DFT results

formula  space group  theory  remark  result
NbBaP<sub>2</sub>O<sub>8</sub>  C2/m, monoclinic  LDA  doubtful: a missing or small moment may come from starting with too little spin, or none  density of states N(E) averaged over approximately E<sub>F</sub> ± 0.4 eV 0.530 states/eV per atom
LaGdON  P2/m, monoclinic  AM05+U  -  density of states N(E) averaged over approximately E<sub>F</sub> ± 0.4 eV 0.271 states/eV per atom; spin polarization near the Fermi level -0.39 %; highest spin moment of any atom 6.890 Bohr magnetons
Cr4AlInB4  C2/m  HSE06  -  density of states N(E) averaged over approximately E<sub>F</sub> ± 0.4 eV 0.456 states/eV per atom; highest zone-center phonon frequency of the computed cell 897.6 1/cm
Co4MnNi3B4  Amm2  r²SCAN  -  density of states N(E) averaged over approximately E<sub>F</sub> ± 0.4 eV 0.594 states/eV per atom; spin polarization near the Fermi level -31.65 %; highest zone-center phonon frequency of the computed cell 564.1 1/cm; highest spin moment of any atom 3.176 Bohr magnetons; alloy formation enthalpy from the Fmmm parent compounds CoNiB and CoMnB -37.98 meV atom⁻¹